Computed values

formula; case; theory; remark; initial-state ΔBE(In 1s) vs. the In mean in the defect-free film [eV]; initial-state indium 1s core-electron binding energy minus that of the same atom without the defect [eV]
amorphous In-Zn mixed oxide with a molar In-to-Zn ratio of 5:1; "In atom (bonded to 5 O; 3.90 Å from the defect) at interstitial H (charge +1; as a hydroxyl; nearest metals In at 2.5 Å, In at 2.6 Å, In at 2.7 Å, In at 2.8 Å and In at 3.2 Å)"; DFT (r2SCAN); "not checked against measurements; a learned potential made the glass; without the cell's charged background, about 0.2 eV higher per unit of positive charge; with the core hole its sign may differ"; -0.29; -0.08
amorphous In-Ga mixed oxide with a molar In-to-Ga ratio of 2:1; "In atom (bonded to 6 O; 3.47 Å from the defect) at an O vacancy holding two H (charge +2; as one H on metal and a hydroxyl; the missing O was bonded to 1 In and 2 Ga; nearest metals Ga at 1.8 Å, Ga at 2.0 Å, In at 2.6 Å, In at 3.3 Å and In at 3.3 Å)"; DFT (r2SCAN); "not checked against measurements; a learned potential made the glass; includes a lasting rearrangement of the glass; without the cell's charged background, about 0.2 eV higher per unit of positive charge; with the core hole its sign may differ"; 0.06; 0.17